{"formula": "amorphous SiO2 surface model (OH coverage = 4.1 nm⁻²)", "case": "band of the O-H stretch of hydrogen-bonded OH bonded to Si (one mode per cell) at the reacting site after the step O-H* + O-SiH3* → (O)2SiH2* + H2 (earlier: SiH3(NiPr2) binds at O-H and loses NiPr2 as HNiPr2), lateral cell size 1.5 nm²", "xc": "DFT (PBEsol)", "remark": "one small patch, and a learned potential made the glass; the product may have lower forms", "mean bond distance of the stretching bonds [angstrom]": 0.984}
{"formula": "β-Si3N4(0001) functionalized with NH2 at 6.0/nm² and NH at 6.0/nm²", "case": "band of the N-H stretch of weakly hydrogen-bonded NH bonded to Hf and Si (one mode per cell) at the reacting site after the step N-H* + Hf(NEtMe)4 → N-Hf(NEtMe)3* + HNEtMe, lateral cell size 1.5 nm²", "xc": "rev-vdW-DF2", "remark": "the product may have lower forms", "mean bond distance of the stretching bonds [angstrom]": 1.024}
{"formula": "H-terminated Si(001)-(2×1)", "case": "band of the antisymmetric B-H stretch of BH2 bonded to Ge and Si (one mode per cell) at the reacting site after the step BH3(g) + H* → BH2* + H2(g) (at a surface Ge atom next to Si), lateral cell size 2.4 nm²", "xc": "DFT (PBEsol)", "remark": "the product may have lower forms", "mean bond distance of the stretching bonds [angstrom]": 1.204}
{"formula": "(-111) facet of monoclinic HfO2 hydroxylated to 2.3 terminal and 2.3 bridging OH sites per nm²", "case": "band of the O-H stretch of OH bonded to two Hf (the higher in wavenumber of 2 such; one mode per cell) at the reacting site after the step O-HfCl3* + H2O → O-HfCl2(OH)* + HCl (earlier: HfCl4 binds at O-H and loses Cl as HCl), lateral cell size 1.3 nm²", "xc": "rev-vdW-DF2", "remark": "the product may have lower forms", "mean bond distance of the stretching bonds [angstrom]": 0.974}
{"formula": "hydroxyl-covered (0001) face of alpha-Al2O3 with 15.3 bridged OH groups/nm²", "case": "band of the O-H stretch of hydrogen-bonded OH bonded to two Al (one mode per cell) at the reacting site before the step O-H* + O-HfCl3* → (O)2HfCl2* + HCl (earlier: HfCl4 binds at O-H and loses Cl as HCl), lateral cell size 1.4 nm²", "xc": "DFT (PBEsol)", "mean bond distance of the stretching bonds [angstrom]": 0.988}